DFT-r2SCAN gives the (021) surface of Gd2Mn2Ni5Cu3 (Cmcm) a γ$_{surf}$ of 1.72 J m⁻².
DFT-r2SCAN gives a (110)-oriented AuGaTe$_2$ surface (I$\bar{4}$2d) a γ$_{surf}$ of 0.21 J m⁻².